Simulation summary

compound; space group; method; remark; result; experiment
monoclinic CaLu₂O₄; P2/m; r2SCANh; -; "calculated minimum vertical gap between the valence and conduction bands 4.24 eV; density 7.21 g/cm^3"; CaLu2O4 (CaFe2O4 type, Pnma): density 8.09 g/cm³ (single crystal, X-ray diffraction)
trigonal Li₂MgS₂; P3m1; r2SCANh; -; "calculated minimum vertical gap between the valence and conduction bands 4.45 eV; density 1.92 g/cm^3"; -
tetragonal Pt₂SeBr₂; I4₁/amd; HSE06 hybrid DFT; -; calculated minimum vertical gap between the valence and conduction bands 2.42 eV; -
tetragonal Li₃AuO₃; P4₂/mnm; r2SCAN meta-GGA; -; calculated minimum vertical gap between the valence and conduction bands 2.57 eV; -
CsBiF4; P-3m1; HSE06 hybrid DFT; -; calculated minimum vertical gap between the valence and conduction bands 6.09 eV; -
hexagonal diamond Si; P63/mmc; LAK; -; calculated minimum vertical gap between the valence and conduction bands 1.75 eV; Si (phase not stated): smallest direct gap 3.4 eV (4 K)
orthorhombic Cs₂Li₃GaS₄; C222; DFT (PBE); -; calculated minimum vertical gap between the valence and conduction bands 3.02 eV; -
Rb2MnClF4; P4/mmm; HSE06 hybrid DFT; -; "calculated minimum vertical gap between the valence and conduction bands 4.02 eV; density 2.74 g/cm^3"; -
tetragonal CsYb₂Br₅; I4/mcm; HSE06 hybrid DFT; -; calculated minimum vertical gap between the valence and conduction bands 3.48 eV; -
tetragonal Cs₂LiVO₄; I4̄; HSE06 hybrid DFT; -; calculated minimum vertical gap between the valence and conduction bands 5.39 eV; -
hexagonal Dy₃CoGaSe₇; P6₃; r2SCAN meta-GGA; 4f levels left out; calculated minimum vertical gap between the valence and conduction bands 0.32 eV; -
rhombohedral SrIF (strontium fluoroiodide); R3̄m; HSE06 hybrid DFT; -; calculated minimum vertical gap between the valence and conduction bands 4.14 eV; -
cubic LiCaBi; F4̄3m; HSE06 hybrid DFT; -; calculated minimum vertical gap between the valence and conduction bands 2.00 eV; -
hexagonal NaLaS₂ (sodium lanthanum sulfide); P6₃mc; HSE06 hybrid DFT; -; calculated minimum vertical gap between the valence and conduction bands 3.73 eV; -
rhombohedral Sr₄CaO₅; R3̄m; HSE06 hybrid DFT; -; "calculated minimum vertical gap between the valence and conduction bands 4.99 eV; density 4.76 g/cm^3; formation energy ΔEcp relative to the most competing phases 17 meV per atom"; -
Cs3RbTe4; Pmc21; HSE06 hybrid DFT; -; calculated minimum vertical gap between the valence and conduction bands 1.85 eV; -